DFT results

Compound & Space group & Theory & Mean distance from the Na site to its 4 nearest neighbours [Å] \\
\hline
Na$_2$Ga$_2$S$_3$Se & C2, no. 5 & HSE06 & 2.810 \\